Calculated properties

With rev-vdW-DF2, we obtain for Mo(cyclo-CCHCHCHCHCH)* → Mo* + cyclo-CCHCHCHCHCH* on Mo(321) (remark: the barrier may be far too high, as the path may not begin at the reactant's lowest pose) a dTS(Mo-C), breaking bond of 2.45 Å, an imaginary frequency of the transition state (magnitude, rigid slab) of 58 cm-1, a net adsorbate charge at the transition state from Bader analysis of -1.57 e and a zero-point energy contribution to the forward activation barrier of -0.09 eV.